Simulation summary

We ran HSE06 on barium metatantalate [#225] and found that its calculated direct band gap is 3.43 eV. As measured, BaTa2O6 (tetragonal, P4/mbm) has a band gap of 3.8 eV. We ran r2SCAN on Sr₁₀As₂Se₇ [#2] and found that its shear modulus is 25 GPa and its elastic modulus (E) is 62 GPa. When Hf12Os9Au5 [Cmmm] is calculated with r2SCAN, the atomic volume is 17.5 Å³/atom. When V₄Rh₁₆Zn₁₉Ge [#6] is calculated with r2SCAN, the formation energy per atom is -0.43 eV atom⁻¹.